{"compound": "wet etching of the Si-O bond of SiF3-OAl(OH)3⁻ by HF (cluster model of a silicate of Al)", "system": "3 further explicit waters, etchant at 1 mol/L, associative path", "method": "ωB97M-V/SMD//B3LYP-D4", "remark": "this method missed its lab check; includes the metal's uptake of water; the metal may hold too few waters; forms with a further bridge, which can be much lower, were left out", "Gibbs free energy of the third intermediate (adduct) relative to the separated reactants at 25 °C [kJ mol⁻¹]": -12.3, "ΔG_IM4 relative to the sum of the isolated reactants (adduct, T = 25 °C) [kJ mol⁻¹]": -4.9, "free-energy difference at 25 °C (fifth transition state, with Si–O cleavage, minus separated reactants) [kJ mol⁻¹]": 19.5, "product-complex free energy at 25 °C, referenced to the free reactants [kJ mol⁻¹]": 1.3}
{"compound": "the aqueous cleavage of the Mo-O bond of MoO2(OH)-OMoO2OH (a cluster model of MoO3) by H2O2 (keeping its O-O bond)", "system": "3 further explicit waters, etchant at 1 mol/L, a path on which the metal first binds the new group", "method": "LC-ωPBE-D3(BJ)/SMD//B3LYP-D4", "remark": "this method missed its lab check; includes the metal's uptake of water; the metal may hold too few waters; forms with a further bridge, which can be much lower, were left out", "third-intermediate free energy relative to infinitely separated reactants (non-water ligand added to the metal, bond still intact, T = 25 °C) [kJ mol⁻¹]": 4.1, "ΔG(TS4) vs. separated reactants (Mo–O cleavage, 25 °C) [kJ mol⁻¹]": 37.1, "product-complex free energy at 25 °C, referenced to the free reactants [kJ mol⁻¹]": 7.9}
{"compound": "Si-N bond breaking by aqueous NH4⁺/HF2⁻ etchant in the Si nitride model cluster Si(NH2)(OH)2-NHSiH3", "system": "3 further explicit waters, etchant at 1 mol/L, its parts already together, associative path", "method": "ωB97M-V/C-PCM//B3LYP-D4", "remark": "this method missed its lab check", "Gibbs free energy of the third intermediate (adduct) relative to the separated reactants at 25 °C [kJ mol⁻¹]": 16.0, "ΔG(TS4) vs. separated reactants (Si–N cleavage, 25 °C) [kJ mol⁻¹]": 19.2, "product-complex free energy at 25 °C, referenced to the free reactants [kJ mol⁻¹]": -54.9}
{"compound": "the aqueous cleavage of the Si-N bond of Si(NH2)(OH)2-NH2 (a cluster model of silicon nitride) by HF with H3PO4", "system": "3 further explicit waters, etchant at 1 mol/L, its parts already together, associative path", "method": "PBE0-D3(BJ)/SMD//B3LYP-D4", "remark": "this method missed its lab check", "Gibbs free energy of the third intermediate (adduct) relative to the separated reactants at 25 °C [kJ mol⁻¹]": -84.9, "ΔG(TS4) vs. separated reactants (Si–N cleavage, 25 °C) [kJ mol⁻¹]": -38.8, "product-complex free energy at 25 °C, referenced to the free reactants [kJ mol⁻¹]": -113.5}